SrCuSb [#194], V_Cu center, in the growth that favours it most by r2SCAN+rVV10 with HSE06 band edges (remark: Its formation energy is below zero at every Fermi level, so either the crystal takes up this defect in bulk, or a competing phase that would limit it isn't listed) => formation energy with Fermi level at valence band top (charge 0) -0.11 eV, formation energy with Fermi level at valence band top (charge -1) -0.10 eV
wurtzite ZnO [#186], Ce_Zn center by r2SCAN with HSE06 band edges (remark: further charges may be stable) => unpaired electrons (charge +2) 0.00, unpaired electrons (charge +1) 1